Relaxed structures from a DFT study of a neutral S atom on Si's site in H-covered Si(001)-2×1, strained by +1.5% in its plane

They can include metastable forms and reference structures, such as a clean host or a free molecule. Learned potentials proposed many of the starting structures, and made any amorphous part.

A slab (H48SSi223), relaxed in r2SCAN+rVV10 with the first 64 atoms held:
272
Lattice="15.6054 0 0 0 15.6054 0 0 0 32.5" pbc="T T F"
H 1.144 1.951 6
H 2.758 1.951 6
H 5.045 1.951 6
H 6.659 1.951 6
H 8.946 1.951 6
H 10.56 1.951 6
H 12.848 1.951 6
H 14.462 1.951 6
H 1.144 5.852 6
H 2.758 5.852 6
H 5.045 5.852 6
H 6.659 5.852 6
H 8.946 5.852 6
H 10.56 5.852 6
H 12.848 5.852 6
H 14.462 5.852 6
H 1.144 9.753 6
H 2.758 9.753 6
H 5.045 9.753 6
H 6.659 9.753 6
H 8.946 9.753 6
H 10.56 9.753 6
H 12.848 9.753 6
H 14.462 9.753 6
H 1.144 13.655 6
H 2.758 13.655 6
H 5.045 13.655 6
H 6.659 13.655 6
H 8.946 13.655 6
H 10.56 13.655 6
H 12.848 13.655 6
H 14.462 13.655 6
Si 0 1.951 6.955
Si 3.901 1.951 6.955
Si 7.803 1.951 6.955
Si 11.704 1.951 6.955
Si 0 5.852 6.955
Si 3.901 5.852 6.955
Si 7.803 5.852 6.955
Si 11.704 5.852 6.955
Si 0 9.753 6.955
Si 3.901 9.753 6.955
Si 7.803 9.753 6.955
Si 11.704 9.753 6.955
Si 0 13.655 6.955
Si 3.901 13.655 6.955
Si 7.803 13.655 6.955
Si 11.704 13.655 6.955
Si 0 0 8.3
Si 3.901 0 8.3
Si 7.803 0 8.3
Si 11.704 0 8.3
Si 0 3.901 8.3
Si 3.901 3.901 8.3
Si 7.803 3.901 8.3
Si 11.704 3.901 8.3
Si 0 7.803 8.3
Si 3.901 7.803 8.3
Si 7.803 7.803 8.3
Si 11.704 7.803 8.3
Si 0 11.704 8.3
Si 3.901 11.704 8.3
Si 7.803 11.704 8.3
Si 11.704 11.704 8.3
Si 1.951 0 9.639
Si 5.853 0 9.646
Si 9.753 0 9.639
Si 13.654 0 9.646
Si 1.951 3.903 9.639
Si 5.852 3.902 9.645
Si 9.753 3.902 9.639
Si 13.654 3.902 9.645
Si 1.951 7.803 9.639
Si 5.852 7.803 9.646
Si 9.753 7.803 9.639
Si 13.654 7.803 9.646
Si 1.951 11.703 9.639
Si 5.852 11.703 9.645
Si 9.753 11.704 9.639
Si 13.654 11.703 9.645
Si 1.951 1.953 10.979
Si 5.853 1.952 10.991
Si 9.754 1.952 10.98
Si 13.653 1.952 10.991
Si 1.951 5.853 10.981
Si 5.853 5.853 10.992
Si 9.753 5.852 10.98
Si 13.653 5.853 10.992
Si 1.951 9.752 10.981
Si 5.853 9.753 10.992
Si 9.753 9.753 10.98
Si 13.653 9.753 10.992
Si 1.95 13.653 10.979
Si 5.853 13.653 10.991
Si 9.753 13.654 10.979
Si 13.653 13.653 10.991
Si 0.006 1.954 12.327
Si 3.895 1.954 12.327
Si 7.811 1.953 12.33
Si 11.696 1.953 12.33
Si 0.006 5.853 12.329
Si 3.895 5.853 12.329
Si 7.811 5.852 12.33
Si 11.695 5.853 12.33
Si 0.006 9.752 12.329
Si 3.896 9.752 12.329
Si 7.811 9.753 12.33
Si 11.695 9.753 12.33
Si 0.006 13.652 12.327
Si 3.895 13.652 12.327
Si 7.811 13.652 12.329
Si 11.696 13.652 12.33
Si 0.011 0 13.665
Si 3.89 0 13.665
Si 7.814 0 13.668
Si 11.693 0 13.669
Si 0.008 3.904 13.673
Si 3.894 3.904 13.673
Si 7.814 3.904 13.675
Si 11.692 3.904 13.675
Si 0.007 7.802 13.675
Si 3.894 7.803 13.675
Si 7.815 7.802 13.674
Si 11.692 7.803 13.675
Si 0.007 11.701 13.673
Si 3.893 11.702 13.672
Si 7.814 11.701 13.675
Si 11.692 11.702 13.675
Si 1.951 0 15.03
Si 5.85 0 14.983
Si 9.753 0 15.033
Si 13.656 0 14.983
Si 1.951 3.902 15.034
Si 5.855 3.905 14.996
Si 9.753 3.905 15.045
Si 13.652 3.904 14.996
Si 1.951 7.803 15.037
Si 5.857 7.803 14.997
Si 9.753 7.803 15.044
Si 13.65 7.802 14.997
Si 1.951 11.704 15.034
Si 5.855 11.701 14.996
Si 9.753 11.7 15.045
Si 13.652 11.701 14.996
Si 5.849 1.947 16.316
Si 13.658 1.947 16.316
Si 5.861 5.86 16.336
Si 13.646 5.86 16.336
Si 5.86 9.746 16.336
Si 13.646 9.745 16.336
Si 5.849 13.658 16.316
Si 13.658 13.658 16.316
Si 1.951 1.95 16.383
Si 9.753 1.949 16.388
Si 1.951 5.851 16.387
Si 9.754 5.856 16.402
Si 9.753 9.75 16.402
Si 1.95 9.754 16.387
Si 1.951 13.656 16.383
Si 9.753 13.656 16.388
Si 3.935 1.948 17.692
Si 7.763 1.942 17.689
Si 11.744 1.942 17.689
Si 15.572 1.948 17.692
Si 3.937 5.851 17.698
Si 7.776 5.851 17.72
Si 11.731 5.851 17.721
Si 15.571 5.851 17.697
Si 3.936 9.754 17.697
Si 7.775 9.755 17.72
Si 11.73 9.755 17.72
Si 15.57 9.754 17.698
Si 3.935 13.657 17.692
Si 7.762 13.663 17.689
Si 11.744 13.663 17.689
Si 15.571 13.657 17.692
Si 3.949 0 19.036
Si 7.75 0 19.035
Si 11.756 0 19.035
Si 15.558 0 19.036
Si 3.947 3.898 19.034
Si 7.745 3.886 19.03
Si 11.762 3.886 19.029
Si 15.56 3.897 19.034
Si 3.938 7.803 19.031
Si 7.625 7.803 19.029
Si 11.881 7.803 19.03
Si 15.569 7.802 19.032
Si 3.947 11.708 19.034
Si 7.745 11.719 19.029
Si 11.762 11.719 19.029
Si 15.56 11.707 19.034
Si 9.753 3.866 20.234
Si 9.753 11.738 20.233
Si 1.951 0 20.274
Si 9.753 -0.001 20.263
Si 1.951 3.899 20.274
Si 1.951 7.802 20.273
S 9.754 7.804 20.257
Si 1.951 11.706 20.274
Si 5.849 0 20.479
Si 13.657 0 20.479
Si 5.845 3.895 20.476
Si 13.661 3.896 20.476
Si 5.801 7.803 20.499
Si 13.706 7.802 20.499
Si 5.846 11.709 20.476
Si 13.661 11.71 20.476
Si 9.754 5.778 21.53
Si 9.754 9.825 21.528
Si 1.951 1.95 21.577
Si 9.754 1.942 21.56
Si 1.951 5.851 21.574
Si 1.951 9.754 21.574
Si 1.951 13.655 21.577
Si 9.753 13.662 21.561
Si 5.848 1.949 21.863
Si 13.658 1.949 21.863
Si 5.829 5.848 21.855
Si 13.677 5.848 21.856
Si 5.829 9.757 21.855
Si 13.678 9.757 21.855
Si 5.848 13.656 21.863
Si 13.659 13.657 21.863
Si 7.923 5.869 23.006
Si 11.584 5.868 23.007
Si 7.923 9.736 23.005
Si 11.584 9.735 23.004
Si 0.123 1.949 23.073
Si 3.778 1.949 23.073
Si 7.927 1.952 23.054
Si 11.58 1.952 23.054
Si 0.13 5.848 23.078
Si 3.771 5.848 23.077
Si 0.131 9.758 23.077
Si 3.771 9.757 23.078
Si 0.123 13.656 23.073
Si 3.778 13.656 23.073
Si 7.926 13.653 23.054
Si 11.58 13.652 23.054
Si 8.551 3.926 24.213
Si 10.955 3.925 24.213
Si 8.551 7.803 24.214
Si 10.956 7.803 24.214
Si 8.552 11.679 24.211
Si 10.956 11.679 24.212
Si 0.744 0 24.272
Si 3.157 0 24.272
Si 8.548 0 24.253
Si 10.958 -0.001 24.253
Si 0.745 3.896 24.275
Si 3.156 3.896 24.275
Si 0.745 7.803 24.272
Si 3.157 7.802 24.272
Si 0.745 11.709 24.275
Si 3.156 11.709 24.276
H 8.021 3.965 25.61
H 11.484 3.964 25.61
H 8.017 7.804 25.608
H 11.49 7.804 25.608
H 8.023 11.637 25.609
H 11.485 11.637 25.609
H 0.228 0 25.673
H 3.673 -0.001 25.673
H 8.031 0 25.654
H 11.476 -0.001 25.654
H 0.226 3.897 25.676
H 3.676 3.898 25.675
H 0.228 7.803 25.673
H 3.673 7.802 25.673
H 0.225 11.707 25.676
H 3.676 11.708 25.676

A slab (H48SSi223), relaxed in r2SCAN+rVV10 with the first 64 atoms held:
272
Lattice="15.6054 0 0 0 15.6054 0 0 0 32.5" pbc="T T F"
H 1.144 1.951 6
H 2.758 1.951 6
H 5.045 1.951 6
H 6.659 1.951 6
H 8.946 1.951 6
H 10.56 1.951 6
H 12.848 1.951 6
H 14.462 1.951 6
H 1.144 5.852 6
H 2.758 5.852 6
H 5.045 5.852 6
H 6.659 5.852 6
H 8.946 5.852 6
H 10.56 5.852 6
H 12.848 5.852 6
H 14.462 5.852 6
H 1.144 9.753 6
H 2.758 9.753 6
H 5.045 9.753 6
H 6.659 9.753 6
H 8.946 9.753 6
H 10.56 9.753 6
H 12.848 9.753 6
H 14.462 9.753 6
H 1.144 13.655 6
H 2.758 13.655 6
H 5.045 13.655 6
H 6.659 13.655 6
H 8.946 13.655 6
H 10.56 13.655 6
H 12.848 13.655 6
H 14.462 13.655 6
Si 0 1.951 6.955
Si 3.901 1.951 6.955
Si 7.803 1.951 6.955
Si 11.704 1.951 6.955
Si 0 5.852 6.955
Si 3.901 5.852 6.955
Si 7.803 5.852 6.955
Si 11.704 5.852 6.955
Si 0 9.753 6.955
Si 3.901 9.753 6.955
Si 7.803 9.753 6.955
Si 11.704 9.753 6.955
Si 0 13.655 6.955
Si 3.901 13.655 6.955
Si 7.803 13.655 6.955
Si 11.704 13.655 6.955
Si 0 0 8.3
Si 3.901 0 8.3
Si 7.803 0 8.3
Si 11.704 0 8.3
Si 0 3.901 8.3
Si 3.901 3.901 8.3
Si 7.803 3.901 8.3
Si 11.704 3.901 8.3
Si 0 7.803 8.3
Si 3.901 7.803 8.3
Si 7.803 7.803 8.3
Si 11.704 7.803 8.3
Si 0 11.704 8.3
Si 3.901 11.704 8.3
Si 7.803 11.704 8.3
Si 11.704 11.704 8.3
Si 1.952 0.003 9.641
Si 5.851 0.001 9.647
Si 9.752 0.001 9.64
Si 1.951 3.902 9.64
Si 5.852 3.901 9.646
Si 9.752 3.901 9.64
Si 13.654 3.901 9.645
Si 1.951 7.802 9.64
Si 5.852 7.803 9.646
Si 9.752 7.803 9.64
Si 13.655 7.803 9.645
Si 1.951 11.701 9.641
Si 5.851 11.703 9.646
Si 9.752 11.703 9.64
Si 13.656 11.707 9.642
Si 13.656 15.603 9.642
Si 13.659 1.947 10.983
Si 1.955 1.954 10.985
Si 5.852 1.952 10.993
Si 9.753 1.951 10.98
Si 1.951 5.852 10.983
Si 5.852 5.852 10.992
Si 9.752 5.852 10.979
Si 13.651 5.852 10.991
Si 1.955 9.749 10.985
Si 5.852 9.752 10.993
Si 9.753 9.753 10.98
Si 13.659 9.758 10.983
Si 1.947 13.654 10.977
Si 5.849 13.655 10.99
Si 9.749 13.655 10.978
Si 13.65 13.655 10.991
Si 11.704 1.942 12.318
Si 0.007 1.951 12.327
Si 3.9 1.957 12.339
Si 7.808 1.953 12.332
Si 0.004 5.852 12.329
Si 3.897 5.853 12.333
Si 7.809 5.852 12.33
Si 11.692 5.852 12.331
Si 3.9 9.748 12.339
Si 0.007 9.753 12.327
Si 7.808 9.751 12.332
Si 11.704 9.762 12.318
Si 0.003 13.655 12.326
Si 3.889 13.655 12.325
Si 7.805 13.655 12.327
Si 11.69 13.655 12.328
Si 0.003 0 13.669
Si 3.882 -0.001 13.669
Si 7.806 0 13.671
Si 11.686 -0.001 13.668
Si 0.009 3.9 13.671
Si 3.9 3.915 13.69
Si 7.816 3.904 13.677
Si 11.696 3.894 13.66
Si 0.008 7.803 13.671
Si 3.9 7.79 13.69
Si 7.816 7.8 13.676
Si 11.696 7.811 13.659
Si 0.003 11.704 13.669
Si 3.882 11.706 13.669
Si 7.806 11.704 13.671
Si 11.686 11.705 13.668
Si 1.942 0 15.036
Si 9.744 -0.001 15.036
Si 13.645 0 14.988
Si 1.948 3.903 15.041
Si 5.869 3.905 15.018
Si 9.764 3.893 15.022
Si 13.65 3.9 14.988
Si 1.948 7.801 15.04
Si 5.869 7.8 15.017
Si 9.763 7.812 15.022
Si 13.65 7.803 14.988
Si 1.942 11.705 15.036
Si 5.842 11.709 14.987
Si 9.744 11.706 15.036
Si 13.646 11.704 14.988
Si 5.842 15.6 14.987
Si 5.834 1.941 16.321
Si 13.644 1.95 16.319
Si 5.757 5.852 16.346
Si 9.951 5.853 16.268
Si 13.671 5.852 16.316
Si 5.835 9.762 16.32
Si 13.644 9.754 16.319
Si 5.838 13.655 16.323
Si 13.643 13.655 16.32
Si 1.936 1.95 16.389
Si 9.74 1.953 16.384
Si 1.94 5.853 16.39
Si 1.936 9.754 16.389
Si 9.74 9.752 16.383
Si 1.938 13.655 16.387
Si 9.741 13.655 16.387
Si 7.748 1.949 17.681
Si 3.919 1.95 17.7
Si 11.726 1.953 17.694
Si 15.554 1.951 17.698
Si 3.892 5.853 17.732
S 7.654 5.854 17.746
Si 11.78 5.852 17.695
Si 15.57 5.852 17.696
Si 3.919 9.754 17.7
Si 7.748 9.756 17.681
Si 11.726 9.751 17.694
Si 15.555 9.753 17.698
Si 3.921 13.655 17.698
Si 7.752 13.655 17.695
Si 11.727 13.655 17.694
Si 15.556 13.655 17.697
Si 3.93 0 19.042
Si 7.733 0.004 19.038
Si 11.739 0.001 19.035
Si 15.539 0 19.04
Si 11.743 3.907 19.033
Si 15.533 3.902 19.038
Si 11.743 7.797 19.033
Si 15.534 7.802 19.038
Si 3.93 11.705 19.041
Si 7.732 11.701 19.038
Si 11.739 11.702 19.035
Si 15.539 11.704 19.039
Si 7.689 3.834 19.082
Si 3.913 3.896 19.051
Si 3.913 7.808 19.051
Si 7.69 7.871 19.082
Si 9.725 3.927 20.241
Si 9.725 7.777 20.242
Si 1.93 0 20.279
Si 9.734 0.002 20.264
Si 1.916 3.898 20.285
Si 1.916 7.807 20.286
Si 1.93 11.704 20.279
Si 9.734 11.7 20.264
Si 5.831 0.003 20.482
Si 13.637 0 20.483
Si 5.802 3.907 20.497
Si 13.636 3.902 20.483
Si 5.803 7.798 20.497
Si 13.636 7.803 20.483
Si 5.83 11.701 20.483
Si 13.636 11.703 20.482
Si 9.715 1.965 21.547
Si 9.716 9.738 21.547
Si 1.924 1.948 21.586
Si 1.922 5.852 21.582
Si 9.724 5.852 21.572
Si 1.924 9.757 21.587
Si 1.928 13.655 21.58
Si 9.729 13.654 21.567
Si 5.823 1.95 21.872
Si 13.634 1.951 21.865
Si 5.818 5.853 21.883
Si 13.633 5.852 21.866
Si 5.823 9.755 21.872
Si 13.634 9.753 21.865
Si 5.827 13.655 21.866
Si 13.634 13.654 21.865
Si 11.55 1.959 23.047
Si 11.551 9.746 23.047
Si 0.096 1.949 23.081
Si 3.75 1.948 23.083
Si 7.902 1.956 23.06
Si 0.095 5.852 23.08
Si 3.745 5.852 23.084
Si 7.898 5.852 23.072
Si 11.556 5.852 23.063
Si 7.902 9.748 23.059
Si 0.096 9.756 23.082
Si 3.749 9.756 23.084
Si 0.098 13.655 23.075
Si 3.754 13.655 23.077
Si 7.902 13.655 23.065
Si 11.558 13.655 23.063
Si 10.934 0.007 24.249
Si 10.935 11.697 24.249
Si 8.524 0.004 24.255
Si 0.716 3.901 24.277
Si 3.128 3.899 24.28
Si 8.523 3.901 24.266
Si 10.934 3.901 24.259
Si 0.715 7.804 24.277
Si 3.127 7.805 24.28
Si 8.523 7.803 24.265
Si 10.935 7.803 24.259
Si 0.716 11.708 24.278
Si 3.128 11.707 24.279
Si 8.524 11.7 24.254
Si 0.716 15.603 24.277
Si 3.128 15.602 24.278
H 11.454 0.023 25.649
H 11.454 11.68 25.649
H 8.01 0.013 25.657
H 0.2 3.901 25.679
H 3.644 3.901 25.681
H 8.006 3.899 25.667
H 11.457 3.898 25.658
H 0.199 7.803 25.679
H 3.643 7.802 25.682
H 8.006 7.805 25.666
H 11.457 7.806 25.658
H 0.199 11.712 25.679
H 3.646 11.709 25.68
H 8.01 11.691 25.656
H 0.199 15.598 25.678
H 3.645 15.6 25.68

A slab (H48SSi223), relaxed in r2SCAN+rVV10 with the first 64 atoms held:
272
Lattice="15.6054 0 0 0 15.6054 0 0 0 32.5" pbc="T T F"
H 1.144 1.951 6
H 2.758 1.951 6
H 5.045 1.951 6
H 6.659 1.951 6
H 8.946 1.951 6
H 10.56 1.951 6
H 12.848 1.951 6
H 14.462 1.951 6
H 1.144 5.852 6
H 2.758 5.852 6
H 5.045 5.852 6
H 6.659 5.852 6
H 8.946 5.852 6
H 10.56 5.852 6
H 12.848 5.852 6
H 14.462 5.852 6
H 1.144 9.753 6
H 2.758 9.753 6
H 5.045 9.753 6
H 6.659 9.753 6
H 8.946 9.753 6
H 10.56 9.753 6
H 12.848 9.753 6
H 14.462 9.753 6
H 1.144 13.655 6
H 2.758 13.655 6
H 5.045 13.655 6
H 6.659 13.655 6
H 8.946 13.655 6
H 10.56 13.655 6
H 12.848 13.655 6
H 14.462 13.655 6
Si 0 1.951 6.955
Si 3.901 1.951 6.955
Si 7.803 1.951 6.955
Si 11.704 1.951 6.955
Si 0 5.852 6.955
Si 3.901 5.852 6.955
Si 7.803 5.852 6.955
Si 11.704 5.852 6.955
Si 0 9.753 6.955
Si 3.901 9.753 6.955
Si 7.803 9.753 6.955
Si 11.704 9.753 6.955
Si 0 13.655 6.955
Si 3.901 13.655 6.955
Si 7.803 13.655 6.955
Si 11.704 13.655 6.955
Si 0 0 8.3
Si 3.901 0 8.3
Si 7.803 0 8.3
Si 11.704 0 8.3
Si 0 3.901 8.3
Si 3.901 3.901 8.3
Si 7.803 3.901 8.3
Si 11.704 3.901 8.3
Si 0 7.803 8.3
Si 3.901 7.803 8.3
Si 7.803 7.803 8.3
Si 11.704 7.803 8.3
Si 0 11.704 8.3
Si 3.901 11.704 8.3
Si 7.803 11.704 8.3
Si 11.704 11.704 8.3
Si 1.951 0 9.637
Si 5.853 0 9.646
Si 9.754 0 9.639
Si 13.655 0 9.645
Si 1.951 3.899 9.635
Si 5.855 3.902 9.646
Si 9.748 3.907 9.647
Si 13.656 3.901 9.643
Si 1.95 7.803 9.638
Si 5.851 7.803 9.64
Si 9.753 7.802 9.638
Si 13.655 7.802 9.645
Si 1.951 11.706 9.635
Si 5.855 11.705 9.645
Si 9.748 11.697 9.647
Si 13.656 11.704 9.644
Si 1.953 1.95 10.976
Si 5.856 1.952 10.992
Si 9.758 1.952 10.98
Si 13.659 1.951 10.989
Si 1.944 5.85 10.973
Si 5.837 5.859 10.987
Si 9.755 5.866 10.991
Si 13.659 5.851 10.988
Si 5.836 9.749 10.986
Si 9.755 9.738 10.992
Si 1.944 9.756 10.972
Si 13.658 9.754 10.988
Si 1.953 13.655 10.977
Si 5.856 13.653 10.992
Si 9.758 13.652 10.98
Si 13.658 13.654 10.989
Si 3.897 1.95 12.324
Si 0.011 1.951 12.324
Si 7.816 1.951 12.323
Si 11.703 1.951 12.327
Si 3.883 5.848 12.319
Si 7.792 5.767 12.282
Si 0.009 5.852 12.325
Si 11.705 5.854 12.325
Si 0.008 9.753 12.325
Si 3.884 9.758 12.318
Si 7.789 9.84 12.281
Si 11.705 9.751 12.326
Si 0.011 13.654 12.324
Si 3.897 13.656 12.324
Si 7.816 13.653 12.323
Si 11.702 13.655 12.326
Si 3.879 7.803 13.643
S 7.784 7.803 13.649
Si 0.017 0 13.667
Si 3.897 0 13.668
Si 7.822 -0.001 13.668
Si 11.701 0 13.669
Si 0.016 3.901 13.666
Si 3.895 3.9 13.666
Si 7.819 3.891 13.683
Si 11.699 3.902 13.669
Si 0.026 7.802 13.666
Si 11.731 7.803 13.659
Si 0.016 11.704 13.666
Si 3.895 11.706 13.666
Si 7.819 11.714 13.683
Si 11.699 11.704 13.669
Si 1.958 0 15.033
Si 5.86 0 14.984
Si 9.762 0 15.034
Si 13.662 0 14.987
Si 1.956 3.9 15.032
Si 5.857 3.892 14.987
Si 9.761 3.897 15.039
Si 13.662 3.9 14.987
Si 1.962 7.803 15.031
Si 5.781 7.804 14.993
Si 13.676 7.802 14.986
Si 1.956 11.706 15.032
Si 5.858 11.713 14.987
Si 9.761 11.708 15.038
Si 13.662 11.705 14.987
Si 9.922 7.8 15.123
Si 5.862 1.945 16.32
Si 13.664 1.95 16.319
Si 5.883 5.85 16.299
Si 13.665 5.852 16.315
Si 5.882 9.756 16.299
Si 13.664 9.753 16.315
Si 5.862 13.66 16.321
Si 13.664 13.655 16.319
Si 1.96 1.95 16.385
Si 9.765 1.947 16.388
Si 9.768 5.841 16.392
Si 1.965 5.852 16.38
Si 1.965 9.753 16.38
Si 9.768 9.762 16.39
Si 1.96 13.656 16.385
Si 9.764 13.658 16.387
Si 3.947 1.949 17.694
Si 7.779 1.95 17.694
Si 11.752 1.948 17.698
Si 15.579 1.951 17.695
Si 11.754 5.849 17.696
Si 3.96 5.861 17.678
Si 7.783 5.852 17.692
Si 15.582 5.852 17.691
Si 3.959 9.745 17.678
Si 7.782 9.753 17.691
Si 11.753 9.755 17.695
Si 15.582 9.754 17.691
Si 3.947 13.657 17.694
Si 7.778 13.655 17.694
Si 11.752 13.656 17.697
Si 15.58 13.654 17.695
Si 3.964 0 19.038
Si 7.765 0 19.038
Si 11.766 0 19.039
Si 15.567 0 19.039
Si 3.971 3.904 19.028
Si 7.768 3.901 19.034
Si 11.775 3.896 19.042
Si 15.57 3.902 19.037
Si 3.97 7.803 19.029
Si 7.767 7.803 19.035
Si 11.764 7.802 19.032
Si 15.568 7.803 19.034
Si 3.97 11.701 19.028
Si 7.767 11.703 19.034
Si 11.774 11.708 19.041
Si 15.57 11.703 19.037
Si 1.964 -0.001 20.274
Si 9.766 0 20.274
Si 1.969 3.904 20.267
Si 9.77 3.901 20.271
Si 1.967 7.802 20.266
Si 9.767 7.802 20.272
Si 1.969 11.701 20.267
Si 9.769 11.704 20.271
Si 5.865 0 20.483
Si 13.668 0 20.486
Si 5.867 3.902 20.48
Si 13.672 3.897 20.488
Si 5.867 7.802 20.481
Si 13.666 7.802 20.48
Si 5.867 11.703 20.48
Si 13.672 11.707 20.488
Si 1.967 1.952 21.573
Si 9.768 1.951 21.575
Si 1.967 5.853 21.571
Si 9.767 5.851 21.573
Si 1.967 9.752 21.571
Si 9.766 9.753 21.573
Si 1.967 13.652 21.573
Si 9.767 13.654 21.575
Si 13.672 1.949 21.873
Si 5.867 1.952 21.865
Si 5.867 5.852 21.865
Si 13.669 5.852 21.866
Si 5.867 9.753 21.865
Si 13.669 9.753 21.866
Si 5.867 13.653 21.865
Si 13.672 13.656 21.872
Si 0.142 1.95 23.074
Si 3.795 1.952 23.07
Si 7.94 1.951 23.072
Si 11.595 1.951 23.073
Si 0.139 5.853 23.069
Si 3.794 5.852 23.069
Si 7.94 5.851 23.071
Si 11.595 5.852 23.071
Si 0.139 9.752 23.069
Si 3.794 9.752 23.069
Si 7.94 9.753 23.071
Si 11.594 9.753 23.071
Si 0.141 13.655 23.074
Si 3.795 13.653 23.07
Si 7.94 13.654 23.072
Si 11.595 13.654 23.073
Si 0.767 -0.001 24.271
Si 3.178 0 24.268
Si 8.56 0 24.27
Si 10.972 0 24.27
Si 0.761 3.903 24.268
Si 3.173 3.902 24.268
Si 8.561 3.901 24.27
Si 10.973 3.902 24.27
Si 0.761 7.802 24.267
Si 3.173 7.802 24.267
Si 8.561 7.802 24.268
Si 10.973 7.802 24.268
Si 0.761 11.702 24.268
Si 3.173 11.703 24.268
Si 8.561 11.704 24.27
Si 10.973 11.703 24.27
H 3.699 0 25.668
H 8.043 0 25.671
H 11.488 -0.001 25.671
H 0.245 3.906 25.67
H 3.691 3.904 25.669
H 8.044 3.902 25.671
H 11.489 3.904 25.671
H 0.244 7.802 25.668
H 3.69 7.802 25.668
H 8.044 7.802 25.669
H 11.489 7.803 25.67
H 0.245 11.699 25.669
H 3.691 11.701 25.669
H 8.044 11.703 25.671
H 11.489 11.701 25.671
H 0.251 15.603 25.672
